In_Al in CoPtNi2Al4 in I4/mmm (1 out of 16) was studied in MGGAC, where its DOS near EF (about ±0.4 eV) equals 0.312 states/eV per atom, its spin polarisation of the electronic states near the Fermi level equals -4.13 %, its cell spin magnetic moment equals 7.261 μ_B and its max. atomic spin moment ms equals 1.485 μ_B.
Within r2SCAN meta-GGA, Ta_Zr (next to 6 Hf and 6 Zr) in HfZr2 in P-62m (1 out of 24) is found to have a DOS near EF (about ±0.4 eV) of 1.005 states/eV per atom.